Simulation summary

crystal	space group	system	theory	remark	theoretical gap between filled and empty levels [eV]
ordered WS₀.₅SeTe₀.₅	P3m1	neutral antisite selenium on the tungsten sublattice (Se_W) (next to 3 S and 3 Se), 24-atom cell	r2SCAN+D3(BJ)	doubtful: the k-points may have missed a band edge, or a crossing of bands	0.262
KCd₄P₃	R3̄m	-	PBEsol	-	0.000
In4Al2P5Sb	P1	Si substituting for P (site 5 of 5), 1 in 10	r²SCAN	-	0.000
MgHg₅SeTe₅	P1	antimony on the tellurium site (Sb_Te) (site 2 of 5), 1 in 15	r2SCAN+D3(BJ)	-	0.000